Computed values

Crystal, Symmetry, System, Functional, Remark, Highest-frequency Γ mode without LO–TO splitting [cm⁻¹]
L12 Ni₃Ge, -, "-4.5% biaxial strain in (111), no Poisson relaxation", CHGNet 0.3.0 (machine-learned potential), without LO-TO splitting, 287
Sr₄Ag, Pm-3m, -, vdW-DF2, without LO-TO splitting, 141